DFT results

monoclinic Nb$_6$C$_5$, point defect Bi$_{Nb}$ (site 2 of 2), 1 in 18 / DFT-PBEsol / ΔE$_{sub}$: 6.82 eV
Y$_3$Co$_7$Si$_2$ in C2/m, no. 12, point defect Al$_{Si}$, 1 in 6 / DFT-PBEsol (remark: doubtful: it relaxed to a cell whose proportions differ from the given one's by over 8%) / ΔE$_{sub}$: 0.99 eV
Cu2ZnSiSe3Te in Cm, Hg substituting for Cu, 1 in 8 / SevenNet-l3i5 (machine-learned potential) / ΔE$_{sub}$: 0.50 eV
In$_2$GaP$_2$As in Cm, no. 8, point defect Hg$_{In}$ (next to 1 As and 3 P), 1 in 12 / DFT-PBEsol / ΔE$_{sub}$: 1.17 eV